First-principles data

DFT-HSE06 run on PbSnS2 [Pmc21, no. 26] finished: theoretical minimum direct band gap = 0.20 eV
a learned potential, harmonic, on a structure that the potential relaxed and DFT didn't run on PrAg2Zn [Fm-3m, no. 225] finished: frequency of the softest zone-centre optic mode with a machine-learning interatomic potential (negative when imaginary) = 72 1/cm, MLIP highest zone-center phonon frequency without the non-analytical correction = 150 1/cm, lowest vibrational wavenumber among modes that double the unit cell (machine-learned force field, negative when imaginary) = -45 1/cm, largest imaginary phonon frequency from a machine-learning potential (given as negative, 0 if none) = -45 1/cm, highest phonon wavenumber calculated with a machine-learning force field = 151 1/cm